Computed values

With r2SCAN, we obtain for InSnBi (space group I4mm) a DOS within ~0.2 eV of EF of 0.511 states/eV per atom and an avg. Fermi velocity vF of 10.63 10⁵ m/s.
With WC, we obtain for CaCoGe (space group P4/nmm) (at a pressure of 9 GPa) a DOS within ~0.2 eV of EF of 0.644 states/eV per atom.
With PBEsol, we obtain for LuNiPb (space group P6_3mc) a DOS within ~0.2 eV of EF of 0.700 states/eV per atom.
Calculations on Fe2ZnSn4 (space group R-3m) with HISS (remark: not the ground state) yield a DOS within ~0.2 eV of EF of 0.350 states/eV per atom, a spin polarisation near the Fermi level of -11.40 % and a largest local spin magnetic moment μ_spin of 2.759 Bohr magnetons.